DFT results

We ran rev-vdW-DF2 on Fe on Mo's site beside an adatom of H in free-standing monolayer 2H-MoS2 (remark: not checked against measurements) and found that its binding energy (positive if they attract) (between neutral defects) is 1.55 eV.
When W on Mo's site beside an adatom of H in free-standing monolayer 2H-MoSe2 is calculated with rev-vdW-DF2 (remark: the same atoms are lower as another defect; not checked against measurements), the binding energy (positive if they attract) (between neutral defects) is 0.00 eV.
When N on Se's site beside N on Se's site in the same plane in free-standing monolayer 2H-WSe2 is calculated with HSE06 (remark: not checked against measurements), the binding energy (positive if they attract) (between neutral defects) is 0.24 eV.
We ran HSE06 on In on B's site beside an adatom of H in free-standing monolayer h-BN (remark: depends on the cell's size; not checked against measurements) and found that its binding energy (positive if they attract) (between neutral defects) is 3.57 eV.